Simulation summary

compound & symmetry & system & theory & remark & result & observed \\
\hline
Ga3Ti5Zn & #193 & - & r²SCAN & - & net moment 0.00 μB per atom & - \\
Pd2Sc2Tl & #65 & - & r2SCAN, with independent particles & - & film's extinction coefficient k at 365 nm 2.59; film's refractive index n at 365 nm 2.54 & - \\
beta-O5SV & #62 & - & r2SCAN+rVV10 & - & calculated band gap 1.27 eV & - \\
tetragonal Si3W5 & - & - & G0W0@r2SCAN & - & lifetime of electrons at 2 eV by G0W0 6.7 fs; inelastic mean free path of electrons at 2 eV by G0W0 2.5 nm; inelastic mean free path of electrons at 5 eV by G0W0 0.7 nm; lifetime of holes at 2 eV by G0W0 9.0 fs; inelastic mean free path of holes at 2 eV by G0W0 2.5 nm & - \\
Cs2NaBiCl6 & Fm-3m & - & r2SCAN+rVV10 & - & electrons' distance to the next band at their edge 0.96 eV; holes' least distance to the next band, among the states near their edge 0.57 eV; hole mass in the lightest direction 2.81 mₑ; hole mass in the heaviest direction 2.81 mₑ; distance from the holes' edge to the other spin's 0.00 eV; holes' distance to the next band at their edge 0.88 eV & - \\
Ga2GeSe & #122 & - & HSE & - & calculated band gap 1.10 eV & - \\
Ag2CuO4P & #1 & - & self-consistent phonons (a learned potential corrected by r2SCAN, on DFT's structure as the potential relaxed it when warm) & - & temperature from which it is stable by SCPH in a potential corrected to r2SCAN 0.0 K; anharmonicity σ, without zero-point motion, at 300 K by SCPH in a potential corrected to r2SCAN 0.27; static frequency of the softest mode that doubles the cell at 300 K by SCPH in a potential corrected to r2SCAN 25 cm⁻¹; static frequency of the lowest optical mode at Γ at 300 K by SCPH in a potential corrected to r2SCAN 53 cm⁻¹; static frequency of the lowest optical mode at Γ, if it's polar, at 300 K by SCPH in a potential corrected to r2SCAN 53 cm⁻¹; lowest static frequency in the superlattice at 300 K by SCPH in a potential corrected to r2SCAN 25 cm⁻¹ & - \\
CuFO4PSr & #19 & - & r2SCAN+U & without scattering by spins & lattice thermal conductivity along a at 300 K by the Boltzmann equation in r2SCAN+U 0.97 W/(m K); lattice thermal conductivity along b at 300 K by the Boltzmann equation in r2SCAN+U 1.39 W/(m K); lattice thermal conductivity along c at 300 K by the Boltzmann equation in r2SCAN+U 1.18 W/(m K); lattice thermal conductivity in its best direction at 300 K by the Boltzmann equation in r2SCAN+U 1.39 W/(m K); mean lattice thermal conductivity with one isotope of each element at 300 K by the Boltzmann equation in r2SCAN+U 1.18 W/(m K) & - \\
P2Pd2Sr & #139 & - & isotropic Eliashberg theory in r2SCAN & - & superconducting temperature by isotropic Eliashberg theory in r2SCAN 1.1 K & superconducting temperature 0.7 K (ThCr2Si2 type) \\
BaPdS2 & Cmcm & carriers: electrons & a thermal average over PBEsol's bands (fitted to HSE06's) & - & electrons' conductivity mass on HSE06's bands 0.545 mₑ & - \\
Be5Se2Te3 & #119 & - & r²SCAN & - & bulk modulus 66 GPa & - \\
As3CuGe2 & #9 & - & r2SCAN+rVV10 & - & energy of formation -0.06 eV per atom & - \\
Mo3V & #225 & - & r²SCAN & - & spin polarisation of the current, negative for the minority spin 0.00 %; lowest plasma frequency of any direction 7.31 eV; highest plasma frequency of any direction 7.31 eV; resistivity times mean free path 7.7 10⁻¹⁶ Ω m²; resistivity times mean free path, along the best axis 7.7 10⁻¹⁶ Ω m²; resistivity times mean free path, along the worst axis 7.7 10⁻¹⁶ Ω m² & - \\
Cd2MgSe3 & #36 & temperature: 600, bands: hse06, carriers: electrons, doping: 19 & phonons at Γ and the response to a field (r2SCAN+rVV10) & - & static permittivity, as AMSET was given it 8.4; polar phonon's effective energy 27 meV & - \\
Hf3SiC2 & P63/mmc & - & r²SCAN & - & volume 14.5 Å³ per atom & - \\
GaAl2N3 & Cm & - & Boltzmann equation in r2SCAN & - & share of the lattice thermal conductivity that is tunnelling between modes at 300 K by the Boltzmann equation in r2SCAN 0.10 %; ratio of the lattice thermal conductivity in r2SCAN at 300 K in the best direction to that in the worst 1.47; lattice thermal conductivity in r2SCAN at 300 K in the worst direction 105.8 W/(m K); mean width of the phonons, as a share of their frequency, in r2SCAN at 300 K 0.3 %; mean lattice thermal conductivity at 300 K by the Boltzmann equation in r2SCAN 129.20 W/(m K) & - \\
CuPr2Si & #11 & - & r²SCAN & - & energy of formation -0.48 eV per atom & - \\
HfZr5Zn4 & P4/mmm & - & r²SCAN & - & volume 19.3 Å³ per atom & - \\
A15 PtV3 & #223 & - & r2SCAN, from the Fermi surface & - & mean plasma frequency 2.63 eV & - \\
Sc4Os7Ge6 & Im-3m & - & r²SCAN & - & shear modulus 91 GPa; Young's modulus 237 GPa & - \\
O5SrTi2 & #5 & - & HSE & - & calculated band gap 3.55 eV & - \\
Ni6TiW & #25 & - & r²SCAN & - & volume 11.5 Å³ per atom & - \\
Cu5Zr & #216 & (100) surface plane & r²SCAN & - & surface energy 1.78 J/m² & - \\
Ru2Si2Sm & #139 & - & Meep, on r2SCAN & - & wire-grid extinction ratio at 365 nm 21.0 dB; wire-grid transmittance at 365 nm 66 % & - \\